First-principles data

* O at the grain boundary of a Σ7 (321)[-111] symmetric tilt bicrystal of fcc Ir, substitutional solute on the Ir site, 1.21 atoms nm⁻²: PBEsol+SOC + Landauer transport (remark: the same calculation in r2SCAN missed its lab check on pure metals' clean boundaries; may not be converged) segregation-induced change in GB specific resistance 0.041 fΩ m², RA product 0.784 fΩ m², mean reflection coefficient for electrons 60.0 %, G/A (Landauer) 0.7651 ×10¹⁵ S/m²